Calculated properties

formula; symmetry; functional; result
La₂AgP₂O; C2/m; DFT-r2SCAN; "elastic constant (C44) 43.5 GPa; elastic constant (C55) 21.3 GPa; elastic constant (C66) 35.5 GPa; elastic constant (C15) -12.2 GPa; elastic constant (C25) 5.7 GPa; elastic constant (C35) 2.2 GPa"
La₂Sc₂Si₂N; I4/mmm; DFT-r2SCAN; "elastic constant (C11) 184 GPa; elastic constant (C12) 60.1 GPa; elastic constant (C13) 34.1 GPa; elastic constant (C33) 146 GPa; elastic constant (C44) 42.1 GPa; elastic constant (C66) 92.1 GPa"
Ti2PdZn2; Cmmm; DFT-r2SCAN; "elastic constant (C44) 10.1 GPa; elastic constant (C55) 72.9 GPa; elastic constant (C66) 82.3 GPa"
La₆N₅F; C2/m; DFT-r2SCAN; "elastic constant (C11) 196 GPa; elastic constant (C12) 73.3 GPa; elastic constant (C13) 78.4 GPa; elastic constant (C22) 200 GPa; elastic constant (C23) 78.8 GPa; elastic constant (C33) 199 GPa"
Sr₂Pb₂CuFeO₆; Pnc2; r2SCAN+U; "elastic constant (C11) 178 GPa; elastic constant (C12) 60.0 GPa; elastic constant (C13) 47.1 GPa; elastic constant (C22) 147 GPa; elastic constant (C23) 43.3 GPa; elastic constant (C33) 135 GPa"
Rh₂Ge₃; C2/m; DFT-r2SCAN; elastic constant (C46) -18.0 GPa
Pd₃AgZn; C2/m; DFT-r2SCAN; "elastic constant (C44) 76.5 GPa; elastic constant (C55) 60.6 GPa; elastic constant (C66) 44.7 GPa; elastic constant (C15) -16.0 GPa; elastic constant (C25) -7.9 GPa; elastic constant (C35) 26.6 GPa"
ScZr6In; P-6m2; DFT-r2SCAN; "elastic constant (C11) 150 GPa; elastic constant (C12) 59.3 GPa; elastic constant (C13) 57.2 GPa; elastic constant (C33) 168 GPa; elastic constant (C44) 39.3 GPa"